DFT results

DFT (PBE) gives Mn2NCl in Pna21 a density of 3.99 g/cm³, an energy above the convex hull of competing phases of 239 meV/atom and an energy of cohesion of 3.99 eV atom⁻¹. DFT (PBE) predicts that ThICl3 in I213 has a density of 3.52 g/cm³, an energy above the convex hull of competing phases of 46 meV/atom and an energy of cohesion of 4.31 eV atom⁻¹. DFT (PBE) gives tI-Na2ZnSn5 a density of 4.92 g/cm³, an energy above the convex hull of competing phases of 12 meV/atom, an energy of cohesion of 2.49 eV atom⁻¹ and an electronic density of states at the Fermi level N(EF) of 0.05 per eV per atom. r2SCAN meta-GGA predicts that AcCdInO4 in Pnma has a density of 8.54 g/cm³, an energy above the convex hull of competing phases of 127 meV/atom and an energy of cohesion of 4.85 eV atom⁻¹. When AgMnO4 (P21/c) is measured, the density is 4.49 g/cm³ (298 K). r2SCAN meta-GGA predicts that AgMnO4 in Imma has a density of 4.71 g/cm³ and an energy of cohesion of 3.88 eV atom⁻¹. r2SCAN+rVV10 gives SrIBr in Pnma a density of 4.31 g/cm³, an energy above the convex hull of competing phases of 45 meV/atom and an energy of cohesion of 3.79 eV atom⁻¹. r2SCAN meta-GGA predicts that Mn2GeO6 in P-421m has a density of 5.57 g/cm³, an energy above the convex hull of competing phases of 4 meV/atom and an energy of cohesion of 4.98 eV atom⁻¹. When Pb2MoO5 (C2/m) is measured, the density is 7.1 g/cm³ (single crystal). r2SCAN meta-GGA gives Pb2MoO5 in P4mm a density of 6.66 g/cm³, an energy above the convex hull of competing phases of 100 meV/atom and an energy of cohesion of 4.86 eV atom⁻¹. r2SCAN+rVV10 predicts that Na2CdSnSe4 in Pc has a density of 4.06 g/cm³ and an energy of cohesion of 3.09 eV atom⁻¹. r2SCAN meta-GGA predicts that V3Ni3Sb2Te in P3m1 has a density of 7.54 g/cm³, an energy above the convex hull of competing phases of 160 meV/atom, an energy of cohesion of 4.10 eV atom⁻¹ and an electronic density of states at the Fermi level N(EF) of 0.80 per eV per atom. r2SCAN+U predicts that Na3Mn5O10 in C2/m has a density of 4.00 g/cm³. r2SCAN+U gives U16O31 in I-43m a density of 10.82 g/cm³ and an electronic density of states at the Fermi level N(EF) of 0.25 per eV per atom.